First-principles data

Calculations on conduction electrons in beta-SrGe(PO4)2 with HSE06+SOC yield a 300 K Seebeck coefficient when doped to 1e+18 carriers per cubic centimeter of -433 uV/K, a 300 K Seebeck coefficient when doped to 1e+19 carriers per cubic centimeter of -241 uV/K, a 300 K Seebeck coefficient when doped to 1e+20 carriers per cubic centimeter of -92 uV/K and a 300 K Seebeck coefficient when doped to 1e+21 carriers per cubic centimeter of -50 uV/K.
Calculations on holes in InAlSnF6 (Cm) with r²SCAN+SOC yield a 300 K Seebeck coefficient when doped to 1e+18 carriers per cubic centimeter of 766 uV/K, a 300 K Seebeck coefficient when doped to 1e+19 carriers per cubic centimeter of 568 uV/K, a 300 K Seebeck coefficient when doped to 1e+20 carriers per cubic centimeter of 370 uV/K and a 300 K Seebeck coefficient when doped to 1e+21 carriers per cubic centimeter of 175 uV/K.
With r²SCAN+SOC, we obtain for electrons in CsPdCl3 (Ibam) a 300 K Seebeck coefficient when doped to 1e+18 carriers per cubic centimeter of -709 uV/K, a 300 K Seebeck coefficient when doped to 1e+19 carriers per cubic centimeter of -512 uV/K, a 300 K Seebeck coefficient when doped to 1e+20 carriers per cubic centimeter of -317 uV/K and a 300 K Seebeck coefficient when doped to 1e+21 carriers per cubic centimeter of -136 uV/K.
Calculations on holes in MgIn2SnO6 (R3) with HSE06+SOC yield a 300 K Seebeck coefficient when doped to 1e+18 carriers per cubic centimeter of 753 uV/K, a 300 K Seebeck coefficient when doped to 1e+19 carriers per cubic centimeter of 554 uV/K, a 300 K Seebeck coefficient when doped to 1e+20 carriers per cubic centimeter of 357 uV/K and a 300 K Seebeck coefficient when doped to 1e+21 carriers per cubic centimeter of 165 uV/K.
Calculations on positive charge carriers (holes) in SnH5C2PO3 (Cc) with HSE06+SOC yield a 300 K Seebeck coefficient when doped to 1e+18 carriers per cubic centimeter of 748 uV/K, a 300 K Seebeck coefficient when doped to 1e+19 carriers per cubic centimeter of 550 uV/K, a 300 K Seebeck coefficient when doped to 1e+20 carriers per cubic centimeter of 352 uV/K and a 300 K Seebeck coefficient when doped to 1e+21 carriers per cubic centimeter of 160 uV/K.
Calculations on positive charge carriers (holes) in ScGaO3 (C2/c) with HSE06+SOC yield a 300 K Seebeck coefficient when doped to 1e+18 carriers per cubic centimeter of 633 uV/K, a 300 K Seebeck coefficient when doped to 1e+19 carriers per cubic centimeter of 436 uV/K, a 300 K Seebeck coefficient when doped to 1e+20 carriers per cubic centimeter of 245 uV/K and a 300 K Seebeck coefficient when doped to 1e+21 carriers per cubic centimeter of 96 uV/K.
Calculations on positive charge carriers (holes) in BaAu2Te2 (I41/amd) with r²SCAN+SOC yield a 300 K Seebeck coefficient when doped to 1e+18 carriers per cubic centimeter of 488 uV/K, a 300 K Seebeck coefficient when doped to 1e+19 carriers per cubic centimeter of 293 uV/K, a 300 K Seebeck coefficient when doped to 1e+20 carriers per cubic centimeter of 125 uV/K and a 300 K Seebeck coefficient when doped to 1e+21 carriers per cubic centimeter of 36 uV/K.
Calculations on electrons in HoAl3(BO3)4 (R32) with HSE06 yield a 300 K Seebeck coefficient when doped to 1e+18 carriers per cubic centimeter of -673 uV/K, a 300 K Seebeck coefficient when doped to 1e+19 carriers per cubic centimeter of -475 uV/K, a 300 K Seebeck coefficient when doped to 1e+20 carriers per cubic centimeter of -280 uV/K and a 300 K Seebeck coefficient when doped to 1e+21 carriers per cubic centimeter of -107 uV/K.